Calculations on a Ga atom (bonded to 4 O; 3.22 Å from the defect) at an O vacancy holding two H (charge 0; as two H on metals; the missing O was bonded to 2 In and 2 Zn; nearest metals In at 1.9 Å, In at 2.2 Å, Zn at 2.3 Å, Zn at 2.3 Å and Ga at 3.4 Å) in a-InGaZnO$_4$ (low density, 5.24 g/cc) with LAK on r2SCAN geometries (remark: such values missed their lab check; a learned potential made the glass) yield a ⁷¹Ga quadrupole coupling C_Q (eQV_zz/h) of 26.0 MHz.